r²SCAN+rVV10 gives Y2SiI2 [R-3m] a mean atomic volume of 32.3 Å³ per atom.
r²SCAN gives Sr2BiCmO6 [P21/c] a mean atomic volume of 15.4 Å³ per atom.
r²SCAN+U+rVV10 gives Cs2WBr2Cl4 [I4/mmm] a mean atomic volume of 31.2 Å³ per atom.
r²SCAN gives Au8Fe [I4/mmm] a mean atomic volume of 17.1 Å³ per atom.
r²SCAN gives NaBr2F8 [I422] a mean atomic volume of 15.8 Å³ per atom.
r²SCAN gives Sn3Mg5Ba2 [Ibam] a mean atomic volume of 29.8 Å³ per atom.
r²SCAN predicts that Y5Rh2Sb [I4/mcm] has a mean atomic volume of 25.2 Å³ per atom.
r²SCAN gives Co2Zr3Sc2 [C2/m] a mean atomic volume of 19.8 Å³ per atom.
r²SCAN gives Al9Co2Y [P6/mmm] a mean atomic volume of 16.7 Å³ per atom.
r²SCAN gives Hg2K3SbO6 [C2/m] a mean atomic volume of 15.9 Å³ per atom.
r²SCAN+rVV10 gives TlNa5Se4 [P21/m] a mean atomic volume of 26.0 Å³ per atom.
r²SCAN+rVV10 gives C15H17ClO [P21] a mean atomic volume of 9.1 Å³ per atom.